{"formula": "Ge(110) surface with each topmost Ge atom bonded to one H atom", "case": "etch step (*Ge)(*GeH)2GeH + Br2(g) → (*Ge)(*GeH)GeHBr + *GeHBr (Br2 breaking the Ge-Ge chain bond), 1.36 nm² surface cell", "xc": "r²SCAN+rVV10", "new germanium–bromine bond length in the product, shorter of two [angstrom]": 2.34, "new Ge–Br bond length in the final state, longer of the two [angstrom]": 2.34}